DFT results

Crystal & Case & Method & Remark & Ground-state q_Bader(O) [e] \\
\hline
hydroxylated (1̄11) surface of monoclinic HfO₂ with 2.3 terminal and 2.3 bridging OH groups per nm² & O atom (in C5CrO5; bonded to C, and to Hf of the surface; one of 2 alike) of the adsorbed product of the step Cr(CO)6 → Cr(CO)5* + CO, adsorbed at an areal density of 0.76/nm² & r²SCAN on r²SCAN+rVV10 geometries & the product may have lower forms & -1.22 \\